DFT results

LDA predicts that HfZrNb2O8 (I-42m, no. 121) (remark: doubtful: it includes the strain energy of another functional's geometry) has an excess enthalpy over a mechanical mixture of P-4m2 HfNbO4 and P-4m2 ZrNbO4 of 0.038 meV per atom.